Calculated properties

Al5Ag5La2 in Pmmm was studied in DFT-PBEsol, where its formation energy equals -0.40 eV/atom.

The (01-11) surface of Hf2CN4 in P-3m1 was studied in band alignment in G0W0 (on r2SCAN's bands), where its G0W0 ionization potential of the most stable surface equals 6.53 eV and its EA (G0W0, most stable surface) equals 2.77 eV.

HfFe3 in P3m1 was studied in DFT-r2SCAN, where its formation energy equals -0.17 eV/atom.

Ga2MgSiN4 in I-42m was studied in HSE06 with spin-orbit coupling where it matters, averaged at 300 K, over all directions, where its direction-averaged hole mass from HSE06 equals 1.17 m_0.

NaGaO2 in Pna21 (temperature: 300, carriers: electrons, doping: 19) was studied in AMSET in r2SCAN with spin-orbit coupling, where its electron mobility at 300 K (AMSET) equals 73 cm2/V·s, its AMSET thermopower at n = 10¹⁹ cm⁻³ and T = 300 K equals -160 μV K⁻¹ and its (S²σ)_max (n-type, T = 300 K, AMSET) equals 2.9 μW/(cm K²).

Within DFT-r2SCAN, ZnBe2Zr2 in P4/mbm is found to have a mass per unit volume of 5.72 g cm⁻³, an E_hull (compound itself excluded from the hull) of -9 meV/atom, a cohesive energy per atom of 4.35 eV/atom and a N(EF) of 0.27 per eV per atom.

Within DFT-HSE06, ordered Sn0.5Ge0.5Te in Pm is found to have a calculated smallest direct band-gap energy Eg,dir of 0.33 eV and a calculated band gap including spin-orbit coupling of 0.22 eV.

xenotime thulium(III) phosphate was studied in DFT-HSE06 (remark: 4f levels left out), where its calculated smallest direct band-gap energy Eg,dir equals 8.13 eV and its calculated band gap including spin-orbit coupling equals 8.13 eV.

The (11-20) surface of Cu3PtMg2 in R-3m was studied in DFT-r2SCAN, where its specific surface energy equals 1.50 J/m^2.

The (211) surface of FeUB4 in Pbam was studied in r2SCAN+rVV10, where its E_vac − EF equals 3.73 eV.

Within DFT-HSE06, Sn3SrO4 in P-62c is found to have a calculated band gap of 2.39 eV.

AlZr3C2 MAX phase was studied in DFT-PBEsol, where its bulk elastic modulus equals 152 GPa.